Calculations on the aqueous [Zr(C5H8NO4)(OH)3(H2O)] complex (octahedral, singlet, ligand bound by 2 carboxyl O, protonated at amine N; ligand, in any protonation state: L-glutamate) with B3LYP-D4/C-PCM with 12 explicit outer waters yield an average bond distance between Zr and the carboxyl O of the ligand of 2.203 Å, an average Zr–O distance to the hydroxo ligands of 2.028 Å, a Zr–water bond distance (avg.) of 2.265 Å, a number of solute–H···OH₂ hydrogen bonds to the outer waters of 6 and a number of hydrogen bonds donated to the solute by outer-shell water molecules of 6.